Simulation summary

crystal & space group & system & method & result \\
\hline
GeSi$_{4}$C & #156 & - & PBEsol & density of states within about 0.2 eV of the Fermi level 0.132 states/eV per atom \\
TiMoN & #109 & under uniaxial strain of +2.4% in the [100] direction & PBE & density of states within about 0.2 eV of the Fermi level 0.787 states/eV per atom; energy relative to the unstrained cell 6.628 meV/atom; uniaxial stress, positive in tension 7.276 GPa \\